DFT results

Lu2LaIn5Ga4 [Pmm2], neutral In vacancy (site 2 of 5), 24-atom cell; GGA-PBEsol; average DOS within approximately ±0.4 eV of the Fermi level: 0.449 states/eV per atom
layered hexagonal AlN [P63/mmc], (11-20) surface, 9.9 Å film; GGA-PBE; valence band maximum below the vacuum level: 4.67 eV; vs experiment: AlN (P63mc): ionisation energy 9.5 eV (air-exposed epitaxial film, unchanged after sputter and anneal, synchrotron ARUPS)